Computed values

Calculations on rhombohedral Pt<sub>2</sub>Cu<sub>3</sub> (R-3m, No. 166) (+1% biaxial strain in the (11-20) plane) with PET-OMat-S (machine-learned potential) yield a cell volume per atom of 13.8 Å³/atom.
With PBE+U, we obtain for rhombohedral Cr<sub>7</sub>PbO<sub>12</sub> (R-3, No. 148) a cell volume per atom of 10.5 Å³/atom.